| formula | symmetry | functional | average volume per atom [Å3/atom] |
|---|---|---|---|
| NaScTe2 | R-3m | MS1 | 29.4 |